Simulation summary

Calculations on BaO9Sr2Ti3 [P-3m1] with PBEsol yield a V/N of 12.1 A^3/atom.
With rev-vdW-DF2, we obtain for S2Sc3Te [P-3m1] (-1.5% biaxial strain in the (0001) plane) a V/N of 21.8 A^3/atom.